First-principles data

At the r2SCAN+rVV10 level, the reaction Ru(cymene)(chd·H)* + H2 → RuH(cymene)* + chd·H2 on β-Si3N4(0001) with 6.0 OH and 6.0 NH per nm², carrying the product of O-H* + Ru(cymene)(chd) → O-Ru(cymene)(chd·H)* (1.50 nm² supercell) (remark: the slab has a lower form) shows a d(Ru–H) of the new bond in the product of 1.61 Å.

According to r2SCAN+rVV10, the reaction Ru(EtCp)* + H2 → RuH* + EtCpH on TiN(111), with a full layer of O in the places of the next N, and H on one O in three, carrying the product of O-H* + Ru(EtCp)(NC4H4) → O-Ru(EtCp)* + pyrrole (0.93 nm² cell) (remark: the precursor's own reaction is doubtful) has a d(Ru–H) of the new bond in the product of 1.60 Å.

At the r2SCAN+rVV10 level, the reaction Ru(dmpd)* + H2 → RuH* + Hdmpd on amorphous MoO3 with 4.1 OH per nm² (a model of molybdenum's native oxide), carrying the product of O-H* + Ru(dmpd)2 → O-Ru(dmpd)* + Hdmpd (1.46 nm² cell) (remark: its electronic state is in doubt; one patch of a glass that a learned potential made; the precursor's own reaction is doubtful) shows a d(Ru–H) of the new bond in the product of 1.57 Å.